Simulation summary

According to PET-OMat-S (machine-learned potential), TiV₂Ir in F4̄3m has a formation energy of -0.49 eV/atom.
At the HSE06 level, Mn4Rh4CoIr3Si4 in P-43m (remark: doubtful: it includes the strain energy of another functional's geometry) shows a formation energy of -0.78 eV/atom.